Computed values

DFT (r2SCAN) gives CdZrMg$_{14}$ in P-6m2 a calculated band-gap energy of 0.00 eV.
DFT (r2SCAN) gives AgCa$_8$Sr$_{23}$O$_{32}$ in P4/mmm a calculated band-gap energy of 0.00 eV.
hybrid DFT (HSE06) predicts that Ba$_{24}$Te$_{15}$SeO$_{72}$ in P3m1 has a calculated band-gap energy of 4.38 eV.
GW (G₀W₀@r²SCAN) predicts that SiO$_2$ (silicon(IV) oxide) in Ibam (start: r²SCAN) has a calculated band-gap energy of 9.60 eV. In the lab, SiO2 (amorphous, fused silica) shows a band gap of 9.0 eV (298 K).